Cs$_{2}$U$_{3}$O$_{14}$Te$_{2}$ (P$\bar{1}$)
functional: r2SCAN
mean Bader basin volume (Cs): 37.1 Å³
mean Bader basin volume (U): 14.5 Å³
mean Bader basin volume (Te): 23.0 Å³
mean Bader basin volume (O): 16.8 Å³

Sn$_{4}$PtCo (P4/mmm)
functional: r2SCAN
mean Bader basin volume (Co): 15.3 Å³
mean Bader basin volume (Pt): 24.2 Å³
mean Bader basin volume (Sn): 21.5 Å³

In$_{4}$Pd$_{2}$YCa (Amm2)
functional: r2SCAN
mean Bader basin volume (Ca): 14.3 Å³
mean Bader basin volume (Y): 17.4 Å³
mean Bader basin volume (Pd): 24.0 Å³
mean Bader basin volume (In): 24.8 Å³

Sn$_{3}$Au$_{5}$La$_{2}$ (C2/c)
functional: r2SCAN
mean Bader basin volume (La): 23.8 Å³
mean Bader basin volume (Au): 25.2 Å³
mean Bader basin volume (Sn): 21.8 Å³

Zr$_{14}$HfSc (Amm2)
functional: r2SCAN
mean Bader basin volume (Sc): 14.3 Å³
mean Bader basin volume (Hf): 24.1 Å³
mean Bader basin volume (Zr): 23.9 Å³

Mn$_{3}$O$_{2}$F$_{6}$ (Pc)
functional: r2SCAN+U
mean Bader basin volume (Mn): 7.3 Å³
mean Bader basin volume (O): 12.4 Å³
mean Bader basin volume (F): 13.0 Å³

Ni15ZnSn4 (P4/mmm)
functional: r2SCAN
mean Bader basin volume (Ni): 11.7 Å³
mean Bader basin volume (Zn): 10.6 Å³
mean Bader basin volume (Sn): 14.7 Å³

high-pressure monoclinic niobium trisulfide
functional: r2SCAN+rVV10
mean Bader basin volume (Nb): 11.6 Å³
mean Bader basin volume (S): 21.3 Å³

PdSc (Cmcm)
functional: r2SCAN
mean Bader basin volume (Sc): 11.4 Å³
mean Bader basin volume (Pd): 25.8 Å³

BaZn2F6 (P-31m)
functional: r2SCAN
mean Bader basin volume (Ba): 26.1 Å³
mean Bader basin volume (Zn): 8.6 Å³
mean Bader basin volume (F): 15.7 Å³

AlPd$_{2}$Sr (R$\bar{3}$m)
functional: r2SCAN
mean Bader basin volume (Sr): 20.3 Å³
mean Bader basin volume (Pd): 28.2 Å³
mean Bader basin volume (Al): 11.8 Å³

Sr2CaPt4Zn3 (P-4m2)
functional: r2SCAN
mean Bader basin volume (Sr): 18.6 Å³
mean Bader basin volume (Ca): 13.0 Å³
mean Bader basin volume (Pt): 27.9 Å³
mean Bader basin volume (Zn): 15.8 Å³

RbY(NH2)4 (C2/c)
functional: r2SCAN
mean Bader basin volume (Rb): 28.1 Å³
mean Bader basin volume (Y): 13.5 Å³
mean Bader basin volume (N): 19.5 Å³
mean Bader basin volume (H): 5.4 Å³

ScTiPt6 (P4/mmm)
functional: r2SCAN
mean Bader basin volume (Sc): 9.1 Å³
mean Bader basin volume (Ti): 8.8 Å³
mean Bader basin volume (Pt): 17.5 Å³

PtMg$_{2}$Ge (P6$_{3}$/mmc)
functional: r2SCAN
mean Bader basin volume (Mg): 6.3 Å³
mean Bader basin volume (Pt): 35.7 Å³
mean Bader basin volume (Ge): 22.1 Å³

Ca$_{5}$C$_{4}$S (Cm)
functional: r2SCAN
mean Bader basin volume (Ca): 18.4 Å³
mean Bader basin volume (C): 19.1 Å³
mean Bader basin volume (S): 33.7 Å³

antiperovskite AlSc$_{3}$C (Pm$\bar{3}$m)
functional: r2SCAN
mean Bader basin volume (Sc): 11.9 Å³
mean Bader basin volume (Al): 37.7 Å³
mean Bader basin volume (C): 17.8 Å³

Th$_{2}$BO$_{8}$P (P2$_{1}$/c)
functional: r2SCAN
mean Bader basin volume (Th): 17.0 Å³
mean Bader basin volume (B): 1.1 Å³
mean Bader basin volume (P): 2.6 Å³
mean Bader basin volume (O): 12.3 Å³

Y2ScGa (P4/mmm)
functional: r2SCAN
mean Bader basin volume (Y): 21.7 Å³
mean Bader basin volume (Sc): 26.8 Å³
mean Bader basin volume (Ga): 31.5 Å³

La3Zn2In (Cmmm)
functional: r2SCAN
mean Bader basin volume (La): 26.1 Å³
mean Bader basin volume (Zn): 28.0 Å³
mean Bader basin volume (In): 34.5 Å³

GaRu$_{5}$Ta$_{2}$B$_{2}$ (P4/mbm)
functional: r2SCAN
mean Bader basin volume (Ta): 12.8 Å³
mean Bader basin volume (Ru): 15.3 Å³
mean Bader basin volume (Ga): 11.2 Å³
mean Bader basin volume (B): 7.1 Å³

IrBa$_{8}$O$_{2}$ (C2/m)
functional: r2SCAN+rVV10
mean Bader basin volume (Ba): 55.7 Å³
mean Bader basin volume (Ir): 45.9 Å³
mean Bader basin volume (O): 19.8 Å³

tantalum trisulfide (P2$_{1}$/m)
functional: r2SCAN+rVV10
mean Bader basin volume (Ta): 11.4 Å³
mean Bader basin volume (S): 21.2 Å³

Li2AgBiF6 (R3)
functional: r2SCAN
mean Bader basin volume (Li): 2.8 Å³
mean Bader basin volume (Ag): 17.9 Å³
mean Bader basin volume (Bi): 17.6 Å³
mean Bader basin volume (F): 12.9 Å³

IrCo$_{2}$Sc$_{5}$ (I4/mcm)
functional: r2SCAN
mean Bader basin volume (Sc): 12.3 Å³
mean Bader basin volume (Co): 23.3 Å³
mean Bader basin volume (Ir): 39.1 Å³

Y3ScZn8 (R3m)
functional: r2SCAN
mean Bader basin volume (Y): 16.7 Å³
mean Bader basin volume (Sc): 13.3 Å³
mean Bader basin volume (Zn): 19.5 Å³

Y6BiAs3Se2 (C2/m)
functional: r2SCAN+rVV10
mean Bader basin volume (Y): 16.0 Å³
mean Bader basin volume (Bi): 40.2 Å³
mean Bader basin volume (As): 33.6 Å³
mean Bader basin volume (Se): 33.3 Å³

VSc$_{3}$O (P4/mmm)
functional: r2SCAN
mean Bader basin volume (Sc): 13.8 Å³
mean Bader basin volume (V): 34.2 Å³
mean Bader basin volume (O): 12.2 Å³

Y3Mg3CuSn2 (P-62m)
functional: r2SCAN
mean Bader basin volume (Y): 18.3 Å³
mean Bader basin volume (Mg): 8.3 Å³
mean Bader basin volume (Cu): 44.8 Å³
mean Bader basin volume (Sn): 44.7 Å³

Y2W4Zn3C3 (C2/c)
functional: r2SCAN
mean Bader basin volume (Y): 14.3 Å³
mean Bader basin volume (W): 15.7 Å³
mean Bader basin volume (Zn): 17.3 Å³
mean Bader basin volume (C): 10.7 Å³

PdSc$_{2}$ (Fd$\bar{3}$m)
functional: r2SCAN
mean Bader basin volume (Sc): 13.8 Å³
mean Bader basin volume (Pd): 29.9 Å³

Y4Ni3MnO12 (P-1)
functional: r2SCAN+U
mean Bader basin volume (Y): 11.8 Å³
mean Bader basin volume (Ni): 7.7 Å³
mean Bader basin volume (Mn): 6.5 Å³
mean Bader basin volume (O): 11.5 Å³